Simulation summary

We ran r2SCAN+rVV10 on C10H20N2O3 (P1, triclinic) and found that its hole eff. mass (26° from a) is 37 m_0.
We ran r2SCAN+U on AlNiLa2O6 (C2/m, monoclinic) and found that its calculated slope of the minimum direct gap vs. ln(V/V0) is 0.18 eV, its fractional change in magnetic moment per fractional change in volume is 1.68 and its B is 172 GPa.